DFT results

Formula & Space group & Case & Theory & Binding energy of one added B atom [eV] & Volume that one added B atom takes up [Å³] & Change of the cell's net moment with one B atom added [μB] \\
\hline
Sr$_{2}$Pt$_{7}$Ga$_{12}$ & P$\bar{6}$, No. 174 & B$_\text{i}$ & r2SCAN & -1.35 & 12.3 & 0.00 \\
RuPt8 & I4/mmm & interstitial B & r2SCAN & 0.16 & 9.7 & -0.30 \\